DFT results

With r²SCAN, we obtain for a Zn atom (neighbours O at 1.98, 2.01, 2.10 and 2.38 Å; H at 1.78 Å; nearest metal Ga at 3.11 Å; 1.78 Å from the defect) at an O vacancy with one H 2.3 Å away (charge -1; as H on metal; the missing O was bonded to 1 In, 2 Ga and 1 Zn; the metals nearest to the vacant site are Ga at 1.6 Å, In at 1.7 Å, Ga at 2.5 Å, Zn at 2.6 Å and In at 3.7 Å) in amorphous 1:2:1 indium-gallium-zinc oxide (remark: not checked against measurements; a learned potential made the glass; metals trap two of the electrons, and in HSE06 such forms are almost never as stable as charge +1; without the cell's charged background, about 0.2 eV higher per unit of positive charge; with the core hole its sign may differ) a ΔEB(Zn 1s, initial state) with respect to the pristine-film Zn average of 0.41 eV and a ΔEB(Zn 1s, initial state) with respect to the same site in the defect-free cell of 0.12 eV.
With r²SCAN, we obtain for a Zn atom (bonded to 3 O; to 4 O without the defect; 2.40 Å from the defect) at an O vacancy with one H 3.8 Å away (charge -1; as H on metal; the missing O was bonded to 2 Ga and 1 Zn; the metals nearest to the vacant site are Zn at 1.7 Å, Ga at 1.8 Å, Zn at 2.1 Å, Zn at 2.4 Å and Zn at 2.8 Å) in amorphous Ga-Zn oxide (Ga:Zn = 1:2) (remark: not checked against measurements; a learned potential made the glass; metals trap two of the electrons, and in HSE06 such forms are almost never as stable as charge +1; without the cell's charged background, about 0.2 eV higher per unit of positive charge; with the core hole its sign may differ) a ΔEB(Zn 1s, initial state) with respect to the pristine-film Zn average of 1.10 eV and a ΔEB(Zn 1s, initial state) with respect to the same site in the defect-free cell of 0.41 eV.
Calculations on a Zn atom (bonded to 4 O; 2.91 Å from the defect) at an O vacancy (charge +2; the missing O was bonded to 2 In and 2 Zn; nearest metals Zn at 2.1 Å, Zn at 2.5 Å, In at 2.5 Å, Zn at 2.9 Å and In at 2.9 Å) in amorphous In-Zn mixed oxide with a molar In-to-Zn ratio of 1:3 with r²SCAN (remark: not checked against measurements; a learned potential made the glass; includes a lasting rearrangement of the glass; without the cell's charged background, about 0.2 eV higher per unit of positive charge; with the core hole its sign may differ) yield a ΔEB(Zn 1s, initial state) with respect to the pristine-film Zn average of 0.01 eV and a ΔEB(Zn 1s, initial state) with respect to the same site in the defect-free cell of -0.13 eV.
With r²SCAN, we obtain for a Zn atom (bonded to 4 O; 2.82 Å from the defect) at an O vacancy holding one H (charge -1; as H on metal; the missing O was bonded to 3 In; nearest metals In at 2.1 Å, In at 2.2 Å, In at 2.3 Å, Zn at 3.1 Å and Zn at 3.2 Å) in amorphous In-Zn mixed oxide with a molar In-to-Zn ratio of 1:1 (remark: not checked against measurements; a learned potential made the glass; it may ionize in a larger cell; metals trap two of the electrons, and in HSE06 such forms are almost never as stable as charge +1; without the cell's charged background, about 0.2 eV higher per unit of positive charge; with the core hole its sign may differ) a ΔEB(Zn 1s, initial state) with respect to the pristine-film Zn average of 0.21 eV and a ΔEB(Zn 1s, initial state) with respect to the same site in the defect-free cell of -0.03 eV.
With r²SCAN, we obtain for a Zn atom (bonded to 4 O and 1 H; to 4 O without the defect; 1.96 Å from the defect) at an O vacancy holding one H (charge -1; as H on metal; the missing O was bonded to 2 Ga and 2 Zn; nearest metals Ga at 1.8 Å, Zn at 2.2 Å, Ga at 2.4 Å, Zn at 3.3 Å and Ga at 3.6 Å) in amorphous 1:3:2 indium-gallium-zinc oxide (remark: not checked against measurements; a learned potential made the glass; metals trap two of the electrons, and in HSE06 such forms are almost never as stable as charge +1; without the cell's charged background, about 0.2 eV higher per unit of positive charge; with the core hole its sign may differ) a ΔEB(Zn 1s, initial state) with respect to the pristine-film Zn average of 0.15 eV and a ΔEB(Zn 1s, initial state) with respect to the same site in the defect-free cell of 0.15 eV.
With r²SCAN, we obtain for a Zn atom (bonded to 4 O; 3.60 Å from the defect) at an O vacancy holding two H (charge 0; as two H on metals; the missing O was bonded to 2 In and 2 Zn; nearest metals Zn at 1.9 Å, In at 2.2 Å, In at 2.5 Å, Zn at 2.7 Å and Zn at 3.6 Å) in amorphous In-Zn mixed oxide with a molar In-to-Zn ratio of 1:5 (remark: not checked against measurements; a learned potential made the glass; with the core hole its sign may differ) a ΔEB(Zn 1s, initial state) with respect to the pristine-film Zn average of -0.16 eV and a ΔEB(Zn 1s, initial state) with respect to the same site in the defect-free cell of 0.02 eV.
With r²SCAN, we obtain for a Zn atom (bonded to 5 O; to 4 O without the defect; 3.92 Å from the defect) at an O vacancy holding one H (charge +1; as H on metal; the missing O was bonded to 1 In, 1 Ga and 1 Zn; nearest metals Zn at 1.8 Å, In at 2.0 Å, Ga at 2.5 Å, Ga at 3.3 Å and In at 3.7 Å) in amorphous InGaZnO4 (cooled at 3 K/ps) (remark: not checked against measurements; a learned potential made the glass; without the cell's charged background, about 0.2 eV higher per unit of positive charge; with the core hole its sign may differ) a ΔEB(Zn 1s, initial state) with respect to the pristine-film Zn average of -0.39 eV and a ΔEB(Zn 1s, initial state) with respect to the same site in the defect-free cell of -0.38 eV.
With r²SCAN, we obtain for a Zn atom (bonded to 4 O; 2.55 Å from the defect) at interstitial H (charge -1; as a hydroxyl; nearest metals Zn at 2.5 Å, Zn at 2.6 Å, Ga at 2.7 Å, In at 2.9 Å and Zn at 3.0 Å) in amorphous 1:1:2 indium-gallium-zinc oxide (remark: not checked against measurements; a learned potential made the glass; metals trap two of the electrons, and in HSE06 such forms are almost never as stable as charge +1; includes a lasting rearrangement of the glass; without the cell's charged background, about 0.2 eV higher per unit of positive charge; with the core hole its sign may differ) a ΔEB(Zn 1s, initial state) with respect to the pristine-film Zn average of 0.59 eV and a ΔEB(Zn 1s, initial state) with respect to the same site in the defect-free cell of 0.60 eV.
With r²SCAN, we obtain for a Zn atom (with a share of the trapped electrons; neighbours O at 1.98, 2.02 and 2.06 Å; nearest metal In at 2.55 Å; 1.66 Å from the defect) at an O vacancy holding one H (charge -1; as H on metal; the missing O was bonded to 2 In and 2 Zn; nearest metals Zn at 1.7 Å, In at 1.9 Å, Zn at 2.2 Å, In at 2.4 Å and Zn at 3.3 Å) in amorphous In-Ga-Zn oxide (In:Ga:Zn = 3:1:1) (remark: not checked against measurements; a learned potential made the glass; it may ionize in a larger cell; metals trap two of the electrons, and in HSE06 such forms are almost never as stable as charge +1; without the cell's charged background, about 0.2 eV higher per unit of positive charge; with the core hole its sign may differ) a ΔEB(Zn 1s, initial state) with respect to the pristine-film Zn average of 0.61 eV and a ΔEB(Zn 1s, initial state) with respect to the same site in the defect-free cell of 0.38 eV.
Calculations on a Zn atom (bonded to 4 O; 3.68 Å from the defect) at an O vacancy (charge 0; the missing O was bonded to 4 Zn; nearest metals Zn at 1.6 Å, Zn at 1.6 Å, Zn at 1.7 Å, Zn at 2.1 Å and Ga at 3.5 Å) in amorphous 5:1:6 indium-gallium-zinc oxide with r²SCAN (remark: not checked against measurements; a learned potential made the glass; with the core hole its sign may differ) yield a ΔEB(Zn 1s, initial state) with respect to the pristine-film Zn average of 0.02 eV and a ΔEB(Zn 1s, initial state) with respect to the same site in the defect-free cell of -0.17 eV.
Calculations on a Zn atom (bonded to 4 O; 2.92 Å from the defect) at interstitial H (charge -1; as H on metal; nearest metals Ga at 1.5 Å, Zn at 2.1 Å, Ga at 2.7 Å, Zn at 2.9 Å and Ga at 3.1 Å) in amorphous Ga-Zn mixed oxide with a molar Ga-to-Zn ratio of 1:1 with r²SCAN (remark: not checked against measurements; a learned potential made the glass; usually not the lowest form at this charge; without the cell's charged background, about 0.2 eV higher per unit of positive charge; with the core hole its sign may differ) yield a ΔEB(Zn 1s, initial state) with respect to the pristine-film Zn average of -0.17 eV and a ΔEB(Zn 1s, initial state) with respect to the same site in the defect-free cell of 0.12 eV.
With r²SCAN, we obtain for a Zn atom (bonded to 4 O; 3.94 Å from the defect) at an O vacancy (charge 0; the missing O was bonded to 2 Ga and 1 Zn; nearest metals Ga at 1.4 Å, Zn at 1.7 Å, Ga at 1.8 Å, Zn at 3.3 Å and Ga at 3.5 Å) in amorphous Ga-Zn mixed oxide with a molar Ga-to-Zn ratio of 2:1 (remark: not checked against measurements; a learned potential made the glass; with the core hole its sign may differ) a ΔEB(Zn 1s, initial state) with respect to the pristine-film Zn average of -0.39 eV and a ΔEB(Zn 1s, initial state) with respect to the same site in the defect-free cell of -0.01 eV.